Simulation summary

r2SCAN+rVV10 predicts that Cs4Pm3TmS8 (space group No. 166) has a splitting of the top two valence bands of 0.00 eV.
r2SCAN+rVV10 predicts that KTb(C2O4)(SO4)·H2O (space group No. 14) has a splitting of the top two valence bands of 0.00 eV.
r2SCAN meta-GGA predicts that Fr2SrF4 (space group No. 139) has a splitting of the top two valence bands of 0.00 eV.
r2SCAN meta-GGA gives NaY2TaO6 (space group No. 146) a splitting of the top two valence bands of 0.01 eV.
r2SCAN meta-GGA predicts that Pb3TiO6 (space group No. 36) has a splitting of the top two valence bands of 0.29 eV.
r2SCAN+rVV10 predicts that C6H11Cl3O2 (space group No. 4) has a splitting of the top two valence bands of 0.00 eV.
r2SCAN meta-GGA predicts that LiMoO2(AsO4) (space group No. 4) has a splitting of the top two valence bands of 0.03 eV.
r2SCAN meta-GGA gives ErCuS2 (space group No. 62) a splitting of the top two valence bands of 0.02 eV.
r2SCAN+rVV10 gives SrGa2Br4 (space group No. 12) a splitting of the top two valence bands of 0.98 eV.
r2SCAN+rVV10 predicts that K2PdBr4Cl2 (space group No. 12) has a splitting of the top two valence bands of 0.22 eV.
r2SCAN+rVV10 gives FrSnSb (space group No. 186) a splitting of the top two valence bands of 0.81 eV.
r2SCAN+rVV10 gives Rb2NiPt2Se4 (space group No. 69) a splitting of the top two valence bands of 0.31 eV.
r2SCAN+rVV10 predicts that LaGaSe2 (space group No. 6) has a splitting of the top two valence bands of 1.85 eV.
r2SCAN meta-GGA predicts that Cs2LiVO4 (space group No. 36) has a splitting of the top two valence bands of 0.00 eV.
r2SCAN meta-GGA predicts that ZrTiNi2Sn2 (space group No. 6) has a splitting of the top two valence bands of 0.00 eV.
r2SCAN meta-GGA gives Cu2ZnGeSe2S2 (space group No. 31) a splitting of the top two valence bands of 0.13 eV.
r2SCAN+rVV10 gives C14H9Cl2N3O3S (space group No. 2) a splitting of the top two valence bands of 0.02 eV.
r2SCAN+rVV10 predicts that HgGa2Se2 (space group No. 166) has a splitting of the top two valence bands of 1.14 eV.
r2SCAN meta-GGA gives ScGaAl2O6 (space group C2/c) a splitting of the top two valence bands of 0.27 eV.
r2SCAN meta-GGA gives Mg5Si2O8F2 (space group P21/c) a splitting of the top two valence bands of 0.13 eV.
r2SCAN+rVV10 gives Ga4SnSe7 (space group No. 7) a splitting of the top two valence bands of 0.00 eV.
r2SCAN meta-GGA gives Dy4GaSbS9 (space group No. 41) a splitting of the top two valence bands of 0.00 eV.
r2SCAN meta-GGA predicts that La3WO6(BO3) (space group No. 173) has a splitting of the top two valence bands of 0.00 eV.
r2SCAN+rVV10 gives C6H3CsN2O6 (space group No. 2) a splitting of the top two valence bands of 0.23 eV.
r2SCAN meta-GGA predicts that YInTeO6 (space group No. 163) has a splitting of the top two valence bands of 0.00 eV.
r2SCAN meta-GGA gives Na3Bi2InS6 (space group No. 12) a splitting of the top two valence bands of 0.24 eV.
r2SCAN+rVV10 gives Ge4Te3S (space group No. 13) a splitting of the top two valence bands of 0.08 eV.
r2SCAN+rVV10 gives PtSeS (space group No. 156) a splitting of the top two valence bands of 1.07 eV.
r2SCAN+rVV10 gives Rb2NaGaCl6 (space group No. 164) a splitting of the top two valence bands of 0.04 eV.
r2SCAN meta-GGA gives KCdAu3(CN)6 (space group No. 149) a splitting of the top two valence bands of 0.00 eV.
r2SCAN+rVV10 predicts that BaErCuSe3 (space group No. 63) has a splitting of the top two valence bands of 0.03 eV.
r2SCAN+rVV10 predicts that SrSnOTe (space group Pnma) has a splitting of the top two valence bands of 0.13 eV.